First-principles data

With r²SCAN, we obtain for MgCd<sub>2</sub>Zn<sub>3</sub>Te<sub>6</sub> (Pm) a lattice parameter along the a axis of 7.738 Å, a lattice parameter b of 4.456 Å and a cell parameter along the c axis of 10.99 Å.